DFT results

MS1 run on VMoP₂ (space group P3̄m1), (101̄0) surface plane, t_film = 8.1 Å finished: density of states within about 0.2 eV of the Fermi level = 0.676 states/eV per atom
DFT-r2SCAN run on Ca2Cu2Ga (space group Immm) finished: density of states within about 0.2 eV of the Fermi level = 0.442 states/eV per atom
DFT-HSE06 run on SrCuGaN (space group P4/nmm) (remark: doubtful) finished: density of states within about 0.2 eV of the Fermi level = 0.218 states/eV per atom
DFT (LDA) run on Pd4Cu5 (space group Immm) finished: density of states within about 0.2 eV of the Fermi level = 0.525 states/eV per atom
DFT-HSE06 run on La2AlSi (space group P21/m), (100) surface, 5.8 Å film finished: density of states within about 0.2 eV of the Fermi level = 1.103 states/eV per atom
DFT-PBEsol run on Nb3MoRu2 (space group P4/mmm), (110) surface, 4.5 Å film (remark: doubtful) finished: density of states within about 0.2 eV of the Fermi level = 0.963 states/eV per atom
DFT-PBEsol run on Ba₅Mg₄In₄ (space group C2/m), (101) surface plane, t_film = 14.1 Å finished: density of states within about 0.2 eV of the Fermi level = 0.853 states/eV per atom
AM05 run on SrMgAg₂Ga₂ (space group P3̄m1) finished: density of states within about 0.2 eV of the Fermi level = 0.408 states/eV per atom